Simulation summary

According to r2SCAN with a full core hole, an O atom (of a hydroxyl; neighbours Zn at 2.01 Å (which has 4 O), In at 2.27 Å (5 O), In at 2.62 Å (7 O); H at 0.970 Å; 0.97 Å from the defect) at interstitial H (charge +1; as a hydroxyl; nearest metals Zn at 2.4 Å, In at 2.7 Å, In at 2.8 Å, Zn at 2.9 Å and Ga at 3.2 Å) in amorphous In-Ga-Zn oxide (In:Ga:Zn = 1:4:1) (remark: such values missed their lab check; a learned potential made the glass) has a chemical shift of the O K absorption edge onset vs. the same atom with the defect absent of 1.94 eV and an E_centroid(with defect) − E_centroid(without defect) for the same atom's O K-edge absorption of 0.77 eV.
At the r2SCAN+rVV10 on rev-vdW-DF2 geometries level, an ordered monolayer of the phosphonic acid C6H7O3P (R-PO(OH)2 → RPO3H* + ½ H2, R = phenyl) on clean Ir(111) single-crystal surface (4.49 × 10¹⁴ molecules/cm², 2 per cell) (remark: not checked against measurements) shows a φ (uncoated substrate) of 5.64 eV.
At the HISS level, interstitial C near the interface of nitrided SiO2 on the polar faces of 4H-SiC (5.6 Å into the amorphous SiO2 from interface 2, the C face, (000-1), of 4H-SiC against nitrided SiO2, bonded to 2 O + 1 Si at charge +2, bonded to 1 O + 2 Si at charge -2) (remark: one site in one model; a metastable level in HSE06; not converged with the cell's size; the same calculation in HSE06 missed its lab check) shows a (+2/+1) charge transition level above the VBM of 4H-SiC of 1.51 eV.
According to rev-vdW-DF2, the reaction 65/3 CuAl2(s) + Cu(hfac)(cod)(g) → 2/3 Al2O3(s) + 13/3 Al4C3(s) + 2 AlF3(s) + 68/3 CuAl(s) + 13/2 H2(g) (cod: 1,5-cyclooctadiene, hfac: hexafluoroacetylacetonate) (remark: this method missed its lab check, putting depositions too far uphill) has a reaction energy from total electronic energies of -28.74 eV, a reaction free energy at 200 °C with each gas at 1 bar of -31.62 eV, a reaction free energy at 300 °C with each gas at 1 bar of -31.86 eV and a reaction free energy at 400 °C with each gas at 1 bar of -32.10 eV.